r²SCAN predicts that ZrAgZn2 (Cmcm) has a formation enthalpy of -0.17 eV per atom. r²SCAN gives AlAu4Mg5 (P4/mmm, No. 123) a formation enthalpy of -0.48 eV per atom. r²SCAN predicts that Ti6MgS12 (C2/m, No. 12) has a formation enthalpy of -1.56 eV per atom. r2SCAN+rVV10 gives PaY2Na3Se6 (C2/m, No. 12) a formation enthalpy of -1.81 eV per atom. r²SCAN gives Sr11Mg2Si10 (C2/m) a formation enthalpy of -0.51 eV per atom. r²SCAN gives PtNb2Ti3 (Cmmm, No. 65) a formation enthalpy of -0.37 eV per atom. r²SCAN gives ordered Hf0.5Ti0.5Nb3 (Cmmm, No. 65) a formation enthalpy of 0.07 eV per atom. r2SCAN+rVV10 predicts that HoSbBr6 (C2) has a formation enthalpy of -1.39 eV per atom. r²SCAN predicts that Zn2CuLa (Cmcm, No. 63) has a formation enthalpy of -0.31 eV per atom. r2SCAN+rVV10 predicts that PaY3Li4Te8 (R-3m, No. 166) has a formation enthalpy of -1.39 eV per atom. r²SCAN gives ZnPd8La3 (R3m, No. 160) a formation enthalpy of -0.75 eV per atom. r2SCAN+U+rVV10 predicts that Fe2MgCsI8 (P1, No. 1) has a formation enthalpy of -0.77 eV per atom.